AlGa3Ag [Pmma, no. 51] was studied in r²SCAN, where its unscreened plasma frequency equals 6.23 eV, its √⟨v_F²⟩ equals 9.58 ×10⁵ m/s, its figure of merit ρ_0λ equals 13.0 ×10⁻¹⁶ Ω m², its smallest intraband plasma frequency equals 5.46 eV, its ω_p,max equals 7.07 eV and its resistivity–mean free path product along the best axis equals 10.2 ×10⁻¹⁶ Ω m². Within r²SCAN, Cu6Au2Zn [C2/m] is found to have a DOS at the Fermi level of 0.27 per eV per atom. Within r²SCAN, Sn2Zr3HfN2 [P3m1, no. 156] is found to have an interband ε_2 averaged over 800–2500 nm of 32. Within HSE06, copper(II) titanate [P-1, no. 2] is found to have a computed E_gap of 3.39 eV. Within r²SCAN, Cu3PdCa2Ge4 [P-4m2, no. 115] is found to have an unscreened plasma frequency of 5.55 eV, a √⟨v_F²⟩ of 7.19 ×10⁵ m/s, a figure of merit ρ_0λ of 12.2 ×10⁻¹⁶ Ω m², a smallest intraband plasma frequency of 4.25 eV, an ω_p,max of 6.09 eV and a resistivity–mean free path product along the best axis of 10.1 ×10⁻¹⁶ Ω m². Within r²SCAN, TmPt2Si [Pnma] is found to have an average atomic basin volume of thulium from Bader analysis of 13.8 Å3, an average atomic basin volume of platinum from Bader analysis of 21.4 Å3 and an average atomic basin volume of silicon from Bader analysis of 11.3 Å3. Within r²SCAN, ScPt8 [I4/mmm] is found to have an interband ε_2 averaged over 800–2500 nm of 55. Au5Pd3 [Cmmm, no. 65] was studied in r²SCAN, where its imaginary part of the dielectric constant due to interband transitions at 3 eV equals 12 and its imaginary part of the dielectric constant due to interband transitions at 5 eV equals 5.0. Mn4Sb3Te [P-6m2, no. 187] was studied in r²SCAN, where its d_NN(Mn–Sb) equals 2.77 Å and its d_NN(Mn–Te) equals 2.88 Å. Within r²SCAN, PdRh2Ba6 [P-31m, no. 162] is found to have a stiffness matrix element C11 of 34.7 GPa, a stiffness matrix element C12 of 17.6 GPa, a stiffness matrix element C13 of 13.7 GPa, a stiffness matrix element C33 of 32.0 GPa, a stiffness matrix element C44 of 8.0 GPa and a stiffness matrix element C15 of -0.4 GPa. Within r²SCAN, NbHfSrBaO6 [F-43m, no. 216] is found to have an average atomic basin volume of barium from Bader analysis of 21.5 Å3, an average atomic basin volume of strontium from Bader analysis of 17.2 Å3, an average atomic basin volume of hafnium from Bader analysis of 9.9 Å3, an average atomic basin volume of niobium from Bader analysis of 9.6 Å3 and an average atomic basin volume of oxygen from Bader analysis of 13.4 Å3. Within r2SCAN+rVV10, LaBaI5 [P2_1/m, no. 11] is found to have a computed E_gap of 2.49 eV. CuCa2F6 [Cmce, no. 64] was studied in r2SCAN+U, where its Cu 3d orbital occupancy per atom equals 9.1, its barycentre of the filled part of the Cu 3d band referenced to the valence band edge E_v equals -2.27 eV, its F 2p orbital occupancy per atom equals 5.8 and its barycentre of the filled part of the F 2p band referenced to the valence band edge E_v equals -2.08 eV. Ir5Hf4Y [P4/mmm, no. 123] was studied in r²SCAN, where its real dielectric function ε_1(633 nm) equals -1.7 and its imaginary part of the dielectric function at 633 nm equals 10. Al2MnW [P4mm, no. 99] was studied in r²SCAN, where its principal EFG component V_zz at the W site equals 11.6 ×10²¹ V/m², its EFG asymmetry (W) equals 0.00, its principal EFG component V_zz at the Mn site equals -2.49 ×10²¹ V/m², its EFG asymmetry (Mn) equals 0.00, its abs(C_Q) for Mn equals 19.9 MHz and its highest NQR transition frequency for Mn equals 5.97 MHz. C11H18N4O2S2 [P-1, no. 2] was studied in r2SCAN+rVV10, where its average atomic basin volume of carbon from Bader analysis equals 7.9 Å3, its average atomic basin volume of hydrogen from Bader analysis equals 6.0 Å3, its average atomic basin volume of oxygen from Bader analysis equals 15.3 Å3, its average atomic basin volume of nitrogen from Bader analysis equals 10.1 Å3 and its average atomic basin volume of sulfur from Bader analysis equals 26.1 Å3. Ir2EuGe2 [I4/mmm, no. 139] was studied in r²SCAN (remark: metallic, and in good metals electrons carry most of the heat), where its B/G equals 1.56, its longitudinal wave velocity equals 4.33 km s⁻¹, its transverse sound velocity equals 2.55 km s⁻¹, its average sound velocity equals 2.82 km s⁻¹, its Debye temperature T_D equals 319 K and its κ_L,min equals 0.75 W/(m·K). NbCrB3 [Cmcm] was studied in r²SCAN, where its formation energy equals -0.62 eV per atom. Within r2SCAN+rVV10, VBaRbSe4 [P2_1/m, no. 11] is found to have a Rb 4p orbital occupancy per atom of 6.0, a barycentre of the filled part of the Rb 4p band referenced to the valence band edge E_v of -10.42 eV, a Ba 5p orbital occupancy per atom of 6.0, a barycentre of the filled part of the Ba 5p band referenced to the valence band edge E_v of -12.50 eV, a V 3d orbital occupancy per atom of 3.8 and a barycentre of the filled part of the V 3d band referenced to the valence band edge E_v of -2.26 eV. Sn2IrNi [P-3m1, no. 164] was studied in r²SCAN, where its optical absorption per unit volume of a small spherical particle in water between 400 and 700 nm equals 18 μm²/μm³ and its optical absorption per unit volume of a small spherical particle in water between 700 and 1350 nm equals 6.8 μm²/μm³. Ca2Ru2B2C [C2/m] was studied in r²SCAN, where its real dielectric function ε_1(633 nm) equals 5.2 and its imaginary part of the dielectric function at 633 nm equals 9.2. Within r²SCAN, Cu2LaSrSi2 [P-3m1, no. 164] is found to have a bulk modulus K of 72 GPa. Within r2SCAN+rVV10, CeGeI6 [C2/m, no. 12] is found to have a Ce 5d orbital occupancy per atom of 2.1, a Ce 4f orbital occupancy per atom of 1.1, a barycentre of the filled part of the Ce 4f band referenced to the valence band edge E_v of -0.87 eV, a Ge 4s orbital occupancy per atom of 1.9, a barycentre of the filled part of the Ge 4s band referenced to the valence band edge E_v of -6.45 eV and a Ge 4p orbital occupancy per atom of 1.9. Within r²SCAN, InGa2Ge [R-3m] is found to have an atomic volume of 21.5 A^3/atom. Ti2CoSr3O9 [P-3m1, no. 164] was studied in r2SCAN+U shifted to the HSE06 gap, where its RI (long-wavelength limit) equals 2.45, its ion-clamped dielectric constant equals 5.99, its optical constant n at 589 nm equals 2.69, its Δn(λ → ∞) equals 0.003, its Δn(589 nm) equals 0.016 and its direct absorption onset at α = 1 μm⁻¹ equals 2.58 eV. Within r²SCAN, Co3Mn3Si2 [R3m, no. 160] is found to have a DOS at the Fermi level of 0.32 per eV per atom. GaCu3Ca3 [C2/m, no. 12] was studied in r²SCAN, where its Cu 3d orbital occupancy per atom equals 9.8, its Cu 3d-band center vs. E_F (occupied states) equals -3.04 eV, its Ga 4s orbital occupancy per atom equals 1.6, its Ga 4s-band center vs. E_F (occupied states) equals -6.10 eV, its Ga 4p orbital occupancy per atom equals 3.0 and its Ga 4p-band center vs. E_F (occupied states) equals -2.23 eV. Within r²SCAN, Cr4FeCdS8 [F-43m, no. 216] is found to have a Fe magnetic moment of -3.30 μ_B and a Cr magnetic moment of 2.75 μ_B. Within r²SCAN, InNb2Ta3 [C2/m, no. 12] is found to have a reflectance (λ = 450 nm) of 48 %, a reflectance (λ = 550 nm) of 55 %, a reflectance (λ = 633 nm) of 59 % and a reflectance (λ = 650 nm) of 59 %. Within r2SCAN+rVV10, C13H11BrO5 [P-1, no. 2] is found to have an effective mass of holes at an angle of 12° to [111] of 7.0 mₑ and an effective mass of holes at an angle of 6° to [1−11] of 31 mₑ. Ti2NbGa4 [I4/mmm] was studied in r²SCAN, where its interband ε_2 averaged over 800–2500 nm equals 27. ScBaLiCl6 [P-31c, no. 163] was studied in r2SCAN + spin-orbit coupling, where its spin-splitting energy ΔE (VB) equals 0.00 meV, its valence-band spin-splitting strength α_v equals 0.00 eV Å, its spin-splitting energy ΔE (CB) equals 0.00 meV and its CB spin-splitting coefficient α equals 0.00 eV Å.